DFT results

* O3PbZn2 (No. 71), in the BaZn2O3 lattice: SevenNet-l3i5 (machine-learned potential) bulk modulus B 94 GPa
* wurtzite ZnTe (P63mc): Stillinger-Weber (force field) bulk modulus B 51 GPa; vs measured: ZnTe (zincblende, F-43m): bulk modulus = 51 GPa